First-principles data

Crystal  Space group  Case  Theory  Remark  Result
Cd2HgZnTe4  Pm  -  PET-OMAD-S+D3(BJ) (machine-learned potential)  -  formation energy per atom -0.21 eV per atom
CaPd₂Ti  #123  with the lattice vectors of CaTiNi₂  PBEsol  -  density of electronic states g(E) within roughly 0.2 eV on either side of the Fermi level 0.928 states/eV per atom; Drude plasma energy ħω_p averaged over directions 4.628 eV; ħω_p,ab 5.017 eV; c-axis Drude plasma frequency 3.729 eV; ρ × λ (directional average) 9.585 10⁻¹⁶ Ω m²; in-plane ρλ product 8.920 10⁻¹⁶ Ω m²
ordered W₀.₆₂₅Mo₀.₃₇₅  #115  -  r²SCAN+SOC  doubtful  density of electronic states g(E) within roughly 0.2 eV on either side of the Fermi level 0.392 states/eV per atom
Co₂MgTa  #123  -  r²SCAN+SOC  -  density of electronic states g(E) within roughly 0.2 eV on either side of the Fermi level 0.481 states/eV per atom; largest atomic spin magnetic moment 1.001 μB; magnitude of the largest atomic orbital magnetic moment 0.036 μB
AuLaYZn  #216  -  SOGGA  -  formation energy per atom -0.49 eV per atom
CCa₂N₂O  #166  -  MS1  -  cell volume per atom 14.4 Å³ per atom
Ti3Mo3C4N2  P4mm  -  HSE06  -  density of electronic states g(E) within roughly 0.4 eV on either side of the Fermi level 0.353 states/eV per atom
CoLa₃Sn  #221  (111) plane strained biaxially by +1.6%, remaining dimensions unchanged  SevenNet-l3i5 (machine-learned potential)  -  frequency of the lowest Γ-point optical mode (negative values denote imaginary frequencies) 37.87 cm^-1